tetragonal AgInS2, In_Ag×, cell size N_atoms = 32 | HSEsol | calculated largest energy gap near the Fermi level: 0.688 eV | calculated energy of the lowest unoccupied state relative to the highest occupied state: 0.156 eV | net spin magnetisation per cell: 0.011 μB | max. atomic spin moment ms: 0.001 μB; vs observed: undoped AgInS2 (chalcopyrite, I-42d): band gap = 1.9 eV
ordered Sn0.25Si0.5Ge0.25O2 in No. 5 | MACE-MPA-0 (machine-learned potential) | E_f: -2.30 eV atom⁻¹